DFT results

O<sub>3</sub>(ads) → O<sub>2</sub>(ads) + O(ads) on Rh(111) at a Cl precoverage of 6.0 nm⁻² (slab area 1.01 × 10⁻¹⁴ cm² per cell) was studied in rev-vdW-DF2 (remark: this method missed its lab check on clean surfaces' barriers; the saddle has no imaginary mode on a rigid slab; the saddle is mainly another motion than the bond's breaking), where its reverse reaction barrier with respect to separately adsorbed products equals 2.17 eV and its E<sub>TS</sub> − E(gas-phase reactant) equals -2.06 eV.